formula; system; theory; remark; result
silicon (100) surface (2×1) whose dimers each carry one hydrogen atom and one OH group, with all the groups on the same side of the row; "surface O atom (bonded to Si, and to Hf of the adsorbate; level with the adsorbate-free surface's top heavy atom) beside the adsorbed product of the step O-H* + HfCl4 → O-HfCl3* + HCl, at a coverage of 0.85/nm²"; HSE06 ΔSCF on r2SCAN+rVV10 geometries; "its lab check passed, but had no case like this; the product may have lower forms"; EB(O 1s) (adsorbate-free surface E_vac = 0, calibrated to one experimental line) 535.48 eV
hydroxylated monoclinic ZrO₂ (1̄11) facet with 4.5 μ-OH groups per nm²; "O atom (in HO2; bonded to O, and to 2 Zr of the surface; accepting an H bond from O) of reacted H2O2 (split into HO2 (on Zr) and H (on O)), at a coverage of 0.75/nm²"; r2SCAN ΔSCF on r2SCAN+rVV10 geometries; "its lab check passed, but had no case like this; other products may be lower; less sure, as electrons probably drifted into a level that the hole pulls down"; "EB(O 1s) (adsorbate-free surface E_vac = 0, calibrated to one experimental line) 536.90 eV; ΔEB(O 1s) relative to the substrate line 2.24 eV; O 1s core-level shift from the substrate line (final-state part only) 0.55 eV"
gaseous sulfur dioxide (SO2); "O atom (bonded to S; one of 2 alike), isolated molecule"; HSE06 ΔSCF on r2SCAN+rVV10 geometries; -; "O 1s binding energy (referenced to the vacuum level, calibrated to one measured line) 539.85 eV; O 1s CLS relative to O coordinated to 2 H in an isolated H₂O molecule -0.05 eV"
metal-insulator-metal stack (amorphous ZrO₂, TiN(001) electrodes, O excess of 5.2 atoms/nm²); "O atom (bonded to 1 Ti at 1.77 Å and 1 Zr at 2.01 Å with an angle of 137°; 2.0 Å into the amorphous ZrO2 from the electrode's outer plane) in a stack"; PBEsol ΔSCF on r2SCAN geometries; "atoms' shifts narrowly missed their lab check; one small model of the interface; the oxide's binding energies are probably too high"; O 1s binding energy relative to the Fermi level, calibrated to one measured line 529.81 eV
clean MgO(100); "surface O atom (bonded to 4 Mg, and to Ti of the adsorbate; 0.5 Å above the adsorbate-free surface's top heavy atom) beside intact adsorbed TiCl4, at a coverage of 0.71/nm²"; HSE06 ΔSCF on r2SCAN+rVV10 geometries; "its lab check passed, but had no case like this; a bond of the surface opens"; "EB(O 1s) (adsorbate-free surface E_vac = 0, calibrated to one experimental line) 535.85 eV; ΔEB(O 1s) relative to the substrate line 2.16 eV"
(101) face of alpha-cristobalite SiO₂ carrying 4.9 hydroxyls per square nanometre as single silanols; "surface O atom (bonded to H and Si, and to Sn of the adsorbate; 0.3 Å below the adsorbate-free surface's top heavy atom; one of 2 alike) beside intact adsorbed SnF4, at a coverage of 0.61/nm²"; PBEsol ΔSCF on r2SCAN+rVV10 geometries; its lab check passed, but had no case like this; "EB(O 1s) (adsorbate-free surface E_vac = 0, calibrated to one experimental line) 539.60 eV; ΔEB(O 1s) relative to the substrate line 1.66 eV"
gaseous hexacarbonylmolybdenum (Mo(CO)6); "O atom (bonded to C; one of 6 alike), one molecule in free space"; r2SCAN ΔSCF on r2SCAN+rVV10 geometries; its lab check passed, but lacked some of these elements; "O 1s binding energy (referenced to the vacuum level, calibrated to one measured line) 539.79 eV; O 1s CLS relative to O coordinated to 2 H in an isolated H₂O molecule -0.11 eV; initial-state component of the O 1s binding energy shift with respect to O coordinated by 2 H atoms in gaseous H₂O 2.56 eV; final-state contribution to the O 1s core-level shift relative to O bonded to 2 H in gas-phase H₂O -2.67 eV"
am-HfO₂ with a surface OH concentration of 6.7 per nm²; "O atom (bonded to H and C, and to Hf of the surface; donating an H bond to O) of intact adsorbed BuOH, at a coverage of 0.84/nm²"; r2SCAN ΔSCF on r2SCAN+rVV10 geometries; "its lab check passed, but had no case like this; one small patch, and a learned potential made the glass"; "EB(O 1s) (adsorbate-free surface E_vac = 0, calibrated to one experimental line) 537.50 eV; ΔEB(O 1s) relative to the substrate line 3.15 eV; initial-state contribution to the O 1s core-level shift relative to the substrate peak 1.75 eV; O 1s core-level shift from the substrate line (final-state part only) 1.40 eV"
amorphous InGaZnO4 with 6.9 OH per nm²; "O atom (in C3H8AlO2; bonded to H and Al) of the adsorbed product of the step O-AlMe(OiPr)* + H2O → O-Al(OH)(OiPr)* + CH4 (earlier: AlMe2(OiPr) monomer binds at O-H and loses Me as CH4), coverage 0.86 per nm²"; PBEsol ΔSCF on r2SCAN+rVV10 geometries; "its lab check passed, but had no case like this; one small patch, and a learned potential made the glass; the surface is metastable, as it has a lower form; the product may have lower forms"; "EB(O 1s) (adsorbate-free surface E_vac = 0, calibrated to one experimental line) 536.59 eV; ΔEB(O 1s) relative to the substrate line 1.94 eV"
amorphous La2O3 on amorphous HfO2; mean line of the regular O atoms inside the amorphous La2O3 in a stack; HSE06 ΔSCF; one small model of the interface; EB(O 1s) with respect to the VBM of a-La₂O₃, calibrated with a single experimental peak 526.71 eV
am-Al₂O₃ with a surface OH concentration of 7.2 per nm²; "surface O atom (bonded to 2 H and Al; donating an H bond to O; 0.1 Å below the adsorbate-free surface's top heavy atom) beside reacted MeSO3H (split into CH3O3S (on Al) and H (on O)), at a coverage of 0.90/nm²"; PBEsol ΔSCF on r2SCAN+rVV10 geometries; "its lab check passed, but had no case like this; one small patch, and a learned potential made the glass; the surface is metastable, as it has a lower form; other products may be lower"; "EB(O 1s) (adsorbate-free surface E_vac = 0, calibrated to one experimental line) 539.81 eV; ΔEB(O 1s) relative to the substrate line 3.77 eV"
amorphous Ta2O5 with 4.7 OH per nm²; "surface O atom (bonded to 2 Ta, and to Ti of the adsorbate; 2.6 Å below the adsorbate-free surface's top heavy atom) beside the adsorbed product of the step O-H* + Ti(NMe2)4 → O-Ti(NMe2)3* + HNMe2, coverage 0.79 per nm²"; r2SCAN ΔSCF on r2SCAN+rVV10 geometries; "its lab check passed, but had no case like this; one small patch, and a learned potential made the glass; the surface is metastable, as it has a lower form; the product may have lower forms"; "EB(O 1s) (adsorbate-free surface E_vac = 0, calibrated to one experimental line) 535.37 eV; ΔEB(O 1s) relative to the substrate line 0.14 eV; initial-state contribution to the O 1s core-level shift relative to the substrate peak 0.16 eV; O 1s core-level shift from the substrate line (final-state part only) -0.02 eV"
metal-insulator-metal stack (amorphous Al₂O₃, TaN(001) electrodes, O excess of 4.8 atoms/nm²); "O atom (bonded to 4 Al at 1.82 to 1.96 Å; 4.3 Å into the amorphous Al2O3 from the electrode's outer plane) in a stack"; r2SCAN ΔSCF; "atoms' shifts narrowly missed their lab check; one small model of the interface; the stack has a lower, rebuilt form; the oxide's binding energies are probably too high"; O 1s binding energy relative to the Fermi level, calibrated to one measured line 531.96 eV
pristine hexagonal La₂O₃(0001); "surface O atom (bonded to 4 La; 1.1 Å below the adsorbate-free surface's top heavy atom) beside reacted acetic acid (split into C2H3O2 (on La) and H (on O)), at a coverage of 0.83/nm²"; PBEsol ΔSCF on r2SCAN+rVV10 geometries; "its lab check passed, but had no case like this; other products may be lower; a little less sure, as it converged slowly"; EB(O 1s) (adsorbate-free surface E_vac = 0, calibrated to one experimental line) 533.23 eV
(001)-oriented anatase TiO₂ after surface hydroxylation (4.7 × 10¹⁴ terminal OH groups/cm²); "surface O atom (bonded to H and Ti, and to Ti of the adsorbate; donating an H bond to O; level with the adsorbate-free surface's top heavy atom) beside the adsorbed product of the step O-Ti(OiPr)3* + O3 → O-Ti(OiPr)2(OCMe2-OOOH)* (earlier: Ti(OiPr)4 binds at O-H and loses OiPr as iPrOH), at a coverage of 0.78/nm²"; HSE06 ΔSCF on r2SCAN+rVV10 geometries; "its lab check passed, but had no case like this; the real surface's full reconstruction is left out; the product may have lower forms"; "EB(O 1s) (adsorbate-free surface E_vac = 0, calibrated to one experimental line) 536.91 eV; ΔEB(O 1s) relative to the substrate line 1.16 eV"
Mo(110)/a-Al₂O₃/Mo(110) stack with 6.2 extra O atoms per nm²; "O atom (bonded to 3 Al at 1.77 to 2.07 Å; 1.7 Å from the defect's centre; 3.1 Å into the amorphous Al2O3 from the electrode's outer plane) at an O vacancy (3.9 Å into the amorphous Al2O3 from the electrode's outer plane) in a stack"; r2SCAN ΔSCF; "atoms' shifts narrowly missed their lab check; one small model of the interface; the stack has a lower, rebuilt form; includes a wider rearrangement of the stack; the oxide's binding energies are probably too high"; O 1s binding energy relative to the Fermi level, calibrated to one measured line 531.86 eV
gaseous pentaethoxoniobium (Nb(OEt)5); "O atom (bonded to C and Nb; one of 5 alike), one molecule in free space"; r2SCAN ΔSCF on r2SCAN+rVV10 geometries; its lab check passed, but lacked some of these elements; "O 1s binding energy (referenced to the vacuum level, calibrated to one measured line) 536.47 eV; O 1s CLS relative to O coordinated to 2 H in an isolated H₂O molecule -3.43 eV; initial-state component of the O 1s binding energy shift with respect to O coordinated by 2 H atoms in gaseous H₂O -0.51 eV; final-state contribution to the O 1s core-level shift relative to O bonded to 2 H in gas-phase H₂O -2.92 eV"
O(2×1)/Mo(110) with threefold-hollow adsorption at θ_O = 0.5; O atom (bonded to Mo, and to 2 Mo of the surface) of intact adsorbed MoO2Cl2, at a coverage of 0.89/nm²; r2SCAN ΔSCF on r2SCAN+rVV10 geometries; "its lab check passed, but had no case like this; partly dissociated, with a bond stretched by over 18%"; O 1s binding energy (referenced to the Fermi level, calibrated to one measured line) 530.67 eV
0.25 ML O(fcc)/Ir(111)-(2×2); O atom (bonded to C and Al, and to Ir of the surface) of intact adsorbed AlMe2(OiPr), at a coverage of 0.98/nm²; r2SCAN ΔSCF on r2SCAN+rVV10 geometries; "its lab check passed, but had no case like this; at best metastable, as a reacted form is lower"; O 1s binding energy (referenced to the Fermi level, calibrated to one measured line) 530.55 eV
adsorbate-free Ru (0001) facet; O atom (bonded to H and C, and to Ru of the surface) of intact adsorbed EtOH, at a coverage of 0.99/nm²; r2SCAN ΔSCF on r2SCAN+rVV10 geometries; -; O 1s binding energy (referenced to the Fermi level, calibrated to one measured line) 532.88 eV
bare C54-TiSi2(001); O atom (bonded to Si and Ti of the surface) of adsorbed atomic O, coverage 0.64 per nm²; RPBE ΔSCF on r2SCAN+rVV10 geometries; "its lab check passed, but had no case like this; the thin slab distorts; the surface is metastable, as it has a lower form"; O 1s binding energy (referenced to the Fermi level, calibrated to one measured line) 529.88 eV
NH₂/NH₃-terminated AlN(0001) (3:1, one adsorbate on each top Al atom); "O atom (in C5HF6O2, which has no bond to the surface; bonded to C; accepting an H bond from N; one of 2 alike) of reacted hexafluoroacetylacetone (enol) (split into C5HF6O2 (with no bond to the surface) and H (on N)), at a coverage of 1.00/nm²"; HSE06 ΔSCF on r2SCAN+rVV10 geometries; "its lab check passed, but had no case like this; the slab has an unscreened polarization field; the slab's own field lowers the top's lines by roughly 0.55 eV against the substrate's; other products may be lower"; EB(O 1s) (adsorbate-free surface E_vac = 0, calibrated to one experimental line) 534.88 eV
bare tetragonal SrTiO3(001), TiO2-ended; -; HSE06 ΔSCF on r2SCAN+rVV10 geometries; "its lab check passed, but had no case like this; the real surface's full reconstruction is left out"; oxygen 1s ionisation energy (interior line, approx. 4 Å below the surface, relative to vacuum, calibrated against a single measured line) 534.10 eV
amorphous HfO2 and amorphous SiO2 between TiN(001) electrodes with 1.7 more O per nm²; "added O atom (bonded to 1 Ti at 2.02 Å and 2 Hf at 2.08 to 2.09 Å; 2.0 Å into the amorphous HfO2 from the electrode's outer plane) at interstitial O (2.0 Å into the amorphous HfO2 from the electrode's outer plane) in a stack"; PBEsol ΔSCF on r2SCAN geometries; "atoms' shifts narrowly missed their lab check; one small model of the interface; includes a wider rearrangement of the stack; atoms move off their sites; the oxide's binding energies are probably too high"; O 1s binding energy relative to the Fermi level, calibrated to one measured line 530.61 eV
monoclinic HfO2(010) between Mo(110) electrodes; "O atom (bonded to 3 Hf at 2.06 to 2.10 Å; 3.5 Å into the monoclinic HfO2(010) from the electrode's outer plane) in a stack"; r2SCAN ΔSCF; "atoms' shifts narrowly missed their lab check; one small model of the interface; the oxide's binding energies are probably too high"; O 1s binding energy relative to the Fermi level, calibrated to one measured line 530.99 eV
hydroxylated β-Ga2O3(010), with 5.8 terminal OH and 5.8 bridging OH per nm²; "surface O atom (bonded to H and Ga, and to Hf of the adsorbate; 0.3 Å below the adsorbate-free surface's top heavy atom) beside the adsorbed product of the step O-H* + Hf(NMe2)4 → O-Hf(NMe2)3* + HNMe2, coverage 0.73 per nm²"; HSE06 ΔSCF on r2SCAN+rVV10 geometries; "its lab check passed, but had no case like this; the product may have lower forms"; "EB(O 1s) (adsorbate-free surface E_vac = 0, calibrated to one experimental line) 537.16 eV; ΔEB(O 1s) relative to the substrate line 1.41 eV"